First-principles data

When Ir3PtSn4 [Pmn2_1] is calculated with LDA, the bulk modulus K is 177 GPa.

We ran r2SCAN+rVV10 on BaLaSb [I4/mmm] and found that its bulk modulus K is 35 GPa.